Computed values

r2SCAN meta-GGA gives a (001) slab of Ir2BaP2 (I4/mmm, no. 139) (a half-occupied layer of Ba termination above P) a mean of the two principal surface stresses (tension positive) of 0.8 N/m.